Rb4Pd2PoSe2S (Pmm2, no. 25) | DFT-HSE06 | theoretical smallest direct band-gap energy E_g,dir: 1.76 eV
GaAl2As3 (I-4m2) | r²SCAN+rVV10 | mean atomic volume: 22.6 Å^3/atom
BeAlB (P-6m2, no. 187) | DFT-r2SCAN | formation energy per atom: 0.20 eV/atom
Na2BaPdV2O8 (P-1, no. 2) | r²SCAN+rVV10 | formation energy per atom: -2.42 eV/atom
W5Mo (Cmmm, no. 65), (110) face | r²SCAN+rVV10 | surface energy σ: 4.11 J/m2
Nb3MoO8 (Cm, no. 8) | r²SCAN+U | shear modulus: 47 GPa | Young's modulus of elasticity: 130 GPa
ReRuB4 (Pmma, no. 51) | r²SCAN, with independent particles | optical constant k of the film at 193 nm: 2.34 | real part of the film's complex refractive index at 193 nm: 2.16 | film thickness required to reach an optical density of 3 at 193 nm: 45 nm
GaRuO4 (P21/c) | r²SCAN, at 300 K with vibrations | equilibrium volume at 300 K (r2SCAN + phonons): 10.43 Å^3/atom
CuZnAsO4 (Pnma, no. 62) | r²SCAN+U | mean atomic volume: 11.0 Å^3/atom
CaCrP2O7 (Cc, no. 9) | HSE06, on the structure from r²SCAN+U | ion-clamped dielectric constant from the HSE06 hybrid functional: 2.77
L12 Pt3Ga (Pm-3m, no. 221), (221) face | DFT-r2SCAN | surface energy σ: 1.73 J/m2
Bi2Mo3Te3 (C2/m, no. 12), (101) face | r²SCAN+rVV10 | surface energy σ: 0.30 J/m2